First-principles data

Within r2SCAN, ScRu5Ga6 (Immm) is found to have an ε$_2$ at 0.5 eV excluding the intraband (Drude) term of 41, an ε$_2$ at 0.75 eV excluding the intraband (Drude) term of 40, an ε$_2$ at 1 eV excluding the intraband (Drude) term of 34, an ε$_2$ at 1.25 eV excluding the intraband (Drude) term of 24, an ε$_2$ at 1.5 eV excluding the intraband (Drude) term of 27 and an ε$_2$ at 2 eV excluding the intraband (Drude) term of 19.

Within r2SCAN, Ti$_2$Ni$_9$Pt (P4/mmm) is found to have an ε$_2$ at 0.5 eV excluding the intraband (Drude) term of 58, an ε$_2$ at 0.75 eV excluding the intraband (Drude) term of 46, an ε$_2$ at 1 eV excluding the intraband (Drude) term of 57, an ε$_2$ at 1.25 eV excluding the intraband (Drude) term of 66, an ε$_2$ at 1.5 eV excluding the intraband (Drude) term of 43 and an ε$_2$ at 2 eV excluding the intraband (Drude) term of 32.

Within r2SCAN, Rh8Zn5B4 (Cmmm) is found to have an ε$_2$ at 0.5 eV excluding the intraband (Drude) term of 48, an ε$_2$ at 0.75 eV excluding the intraband (Drude) term of 30, an ε$_2$ at 1 eV excluding the intraband (Drude) term of 24, an ε$_2$ at 1.25 eV excluding the intraband (Drude) term of 22, an ε$_2$ at 1.5 eV excluding the intraband (Drude) term of 21 and an ε$_2$ at 2 eV excluding the intraband (Drude) term of 18.

Hf3CoIn (P21/m) was studied in r2SCAN, where its ε$_2$ at 0.5 eV excluding the intraband (Drude) term equals 68, its ε$_2$ at 0.75 eV excluding the intraband (Drude) term equals 47, its ε$_2$ at 1 eV excluding the intraband (Drude) term equals 34, its ε$_2$ at 1.25 eV excluding the intraband (Drude) term equals 27, its ε$_2$ at 1.5 eV excluding the intraband (Drude) term equals 24 and its ε$_2$ at 2 eV excluding the intraband (Drude) term equals 20.

La$_3$Mg$_2$Al$_7$ (R-3m) was studied in r2SCAN, where its ε$_2$ at 3 eV excluding the intraband (Drude) term equals 17 and its ε$_2$ at 5 eV excluding the intraband (Drude) term equals 6.7.

Au$_5$In (Cmmm) was studied in r2SCAN, where its ε$_2$ at 0.5 eV excluding the intraband (Drude) term equals 48, its ε$_2$ at 0.75 eV excluding the intraband (Drude) term equals 54, its ε$_2$ at 1 eV excluding the intraband (Drude) term equals 19, its ε$_2$ at 1.25 eV excluding the intraband (Drude) term equals 9.1, its ε$_2$ at 1.5 eV excluding the intraband (Drude) term equals 5.9 and its ε$_2$ at 2 eV excluding the intraband (Drude) term equals 7.7.

Within r2SCAN, Pt$_2$Ag$_2$B (P4/mbm) is found to have an ε$_2$ at 0.5 eV excluding the intraband (Drude) term of 13, an ε$_2$ at 0.75 eV excluding the intraband (Drude) term of 7.3, an ε$_2$ at 1 eV excluding the intraband (Drude) term of 4.1, an ε$_2$ at 1.25 eV excluding the intraband (Drude) term of 7.5, an ε$_2$ at 1.5 eV excluding the intraband (Drude) term of 10 and an ε$_2$ at 2 eV excluding the intraband (Drude) term of 12.

Within r2SCAN, La$_2$RhAu$_3$Zn$_4$ (P-4m2) is found to have an ε$_2$ at 0.5 eV excluding the intraband (Drude) term of 109, an ε$_2$ at 0.75 eV excluding the intraband (Drude) term of 69, an ε$_2$ at 1 eV excluding the intraband (Drude) term of 42, an ε$_2$ at 1.25 eV excluding the intraband (Drude) term of 25, an ε$_2$ at 1.5 eV excluding the intraband (Drude) term of 16 and an ε$_2$ at 2 eV excluding the intraband (Drude) term of 13.

1T-Nb$_2$CS$_2$ was studied in r2SCAN+rVV10, where its ε$_2$ at 0.5 eV excluding the intraband (Drude) term equals 48, its ε$_2$ at 0.75 eV excluding the intraband (Drude) term equals 22, its ε$_2$ at 1 eV excluding the intraband (Drude) term equals 7.2, its ε$_2$ at 1.25 eV excluding the intraband (Drude) term equals 4.6, its ε$_2$ at 1.5 eV excluding the intraband (Drude) term equals 4.0 and its ε$_2$ at 2 eV excluding the intraband (Drude) term equals 5.4.

Within r2SCAN, Hf$_6$FePt$_2$ (Amm2) is found to have an ε$_2$ at 0.5 eV excluding the intraband (Drude) term of 103, an ε$_2$ at 0.75 eV excluding the intraband (Drude) term of 72, an ε$_2$ at 1 eV excluding the intraband (Drude) term of 46, an ε$_2$ at 1.25 eV excluding the intraband (Drude) term of 35, an ε$_2$ at 1.5 eV excluding the intraband (Drude) term of 26 and an ε$_2$ at 2 eV excluding the intraband (Drude) term of 19.

Within r2SCAN, Co$_2$Al$_3$Si (Fd-3m) is found to have an ε$_2$ at 0.5 eV excluding the intraband (Drude) term of 39, an ε$_2$ at 0.75 eV excluding the intraband (Drude) term of 65, an ε$_2$ at 1 eV excluding the intraband (Drude) term of 42, an ε$_2$ at 1.25 eV excluding the intraband (Drude) term of 37, an ε$_2$ at 1.5 eV excluding the intraband (Drude) term of 27 and an ε$_2$ at 2 eV excluding the intraband (Drude) term of 20.

Within r2SCAN, NbGa2 (I41/amd) is found to have an ε$_2$ at 0.5 eV excluding the intraband (Drude) term of 21, an ε$_2$ at 0.75 eV excluding the intraband (Drude) term of 26, an ε$_2$ at 1 eV excluding the intraband (Drude) term of 36, an ε$_2$ at 1.25 eV excluding the intraband (Drude) term of 44, an ε$_2$ at 1.5 eV excluding the intraband (Drude) term of 38 and an ε$_2$ at 2 eV excluding the intraband (Drude) term of 21.

SrIr2Sn2 (I4/mmm) was studied in r2SCAN, where its ε$_2$ at 0.5 eV excluding the intraband (Drude) term equals 43, its ε$_2$ at 0.75 eV excluding the intraband (Drude) term equals 28, its ε$_2$ at 1 eV excluding the intraband (Drude) term equals 17, its ε$_2$ at 1.25 eV excluding the intraband (Drude) term equals 16, its ε$_2$ at 1.5 eV excluding the intraband (Drude) term equals 13 and its ε$_2$ at 2 eV excluding the intraband (Drude) term equals 17.

IrAl$_6$Ge$_2$ (P-62m) was studied in r2SCAN, where its ε$_2$ at 3 eV excluding the intraband (Drude) term equals 30 and its ε$_2$ at 5 eV excluding the intraband (Drude) term equals 7.4.

Within r2SCAN, CoNi$_4$Ga$_5$ (P4/mmm) is found to have an ε$_2$ at 0.5 eV excluding the intraband (Drude) term of 25, an ε$_2$ at 0.75 eV excluding the intraband (Drude) term of 22, an ε$_2$ at 1 eV excluding the intraband (Drude) term of 8.3, an ε$_2$ at 1.25 eV excluding the intraband (Drude) term of 7.8, an ε$_2$ at 1.5 eV excluding the intraband (Drude) term of 7.8 and an ε$_2$ at 2 eV excluding the intraband (Drude) term of 9.6.

CaCuBi$_2$ (P4/nmm) was studied in r2SCAN+rVV10, where its ε$_2$ at 3 eV excluding the intraband (Drude) term equals 17 and its ε$_2$ at 5 eV excluding the intraband (Drude) term equals 6.0.

Within r2SCAN, Ca$_3$Ag$_8$ (C2/m) is found to have an ε$_2$ at 3 eV excluding the intraband (Drude) term of 2.6 and an ε$_2$ at 5 eV excluding the intraband (Drude) term of 4.4.

SrMg$_2$Ga$_4$Al (R-3m) was studied in r2SCAN, where its ε$_2$ at 0.5 eV excluding the intraband (Drude) term equals 104, its ε$_2$ at 0.75 eV excluding the intraband (Drude) term equals 104, its ε$_2$ at 1 eV excluding the intraband (Drude) term equals 59, its ε$_2$ at 1.25 eV excluding the intraband (Drude) term equals 40, its ε$_2$ at 1.5 eV excluding the intraband (Drude) term equals 31 and its ε$_2$ at 2 eV excluding the intraband (Drude) term equals 27.

Within r2SCAN, ordered YIn$_{0.8}$Al$_{0.2}$ (P4/mmm) is found to have an ε$_2$ at 0.5 eV excluding the intraband (Drude) term of 14, an ε$_2$ at 0.75 eV excluding the intraband (Drude) term of 19, an ε$_2$ at 1 eV excluding the intraband (Drude) term of 34, an ε$_2$ at 1.25 eV excluding the intraband (Drude) term of 41, an ε$_2$ at 1.5 eV excluding the intraband (Drude) term of 36 and an ε$_2$ at 2 eV excluding the intraband (Drude) term of 26.

Ti2PdAu (P4/mmm) was studied in r2SCAN, where its ε$_2$ at 3 eV excluding the intraband (Drude) term equals 12 and its ε$_2$ at 5 eV excluding the intraband (Drude) term equals 11.

Within r2SCAN+rVV10, Ba$_2$InPbP (P2$_1$/m) is found to have an ε$_2$ at 3 eV excluding the intraband (Drude) term of 8.2 and an ε$_2$ at 5 eV excluding the intraband (Drude) term of 5.5.

Ni2Zn (P-3m1) was studied in r2SCAN, where its ε$_2$ at 0.5 eV excluding the intraband (Drude) term equals 79, its ε$_2$ at 0.75 eV excluding the intraband (Drude) term equals 69, its ε$_2$ at 1 eV excluding the intraband (Drude) term equals 46, its ε$_2$ at 1.25 eV excluding the intraband (Drude) term equals 39, its ε$_2$ at 1.5 eV excluding the intraband (Drude) term equals 28 and its ε$_2$ at 2 eV excluding the intraband (Drude) term equals 19.

Y$_5$Sc (P-62m) was studied in r2SCAN, where its ε$_2$ at 3 eV excluding the intraband (Drude) term equals 11 and its ε$_2$ at 5 eV excluding the intraband (Drude) term equals 4.3.

Within r2SCAN, HfNiP (P6$_3$/mmc) is found to have an ε$_2$ at 3 eV excluding the intraband (Drude) term of 13 and an ε$_2$ at 5 eV excluding the intraband (Drude) term of 12.